Computed values

Q: What does r²SCAN give for Tm3GaO6 (space group Cmc21)?
A: The first-neighbor distance r(Ga–O) is 1.83 Å and the first-neighbor distance r(Tm–O) is 2.15 Å.

Q: What does r2SCAN+U give for triclinic SrFe(CO₃)₂ (space group P-1)?
A: The electron band mass is 3.60 m₀.

Task: estimate the r²SCAN result for tetragonal TlBa₂TaO₆ (space group I4/m).
Answer: Ta 5d orbital occupancy per atom 2.4, occupied Ta 5d band center relative to the valence band maximum -3.16 eV, O 2p orbital occupancy per atom 5.1 and occupied O 2p band center relative to the valence band maximum -1.69 eV

Task: estimate the r²SCAN result for tetragonal FeOsZn (space group P4/nmm).
Answer: cell volume per atom 13.4 Å3/atom

Task: estimate the r²SCAN result for Ni3Pd5 (space group P4/mmm).
Answer: worst-axis ρ0λ 10.7 ×10⁻¹⁶ Ω m² and spin polarization of the current 37 %

Q: What does r²SCAN give for Li6Tl3In (space group P21/m)?
A: The worst-axis ρ0λ is 19.0 ×10⁻¹⁶ Ω m².

Q: What does r2SCAN+U+rVV10 give for MgMn2Br6 (space group C2/m)?
A: The energy above the hull (EAH) is 0.0 meV/atom and the density ρ is 4.22 g/cm³.

Q: What does r2SCAN+U give for cubic CrF₃ (space group Fd-3m)?
A: The mean Bader charge on chromium atoms is 2.10 e and the mean Bader charge on fluorine atoms is -0.70 e.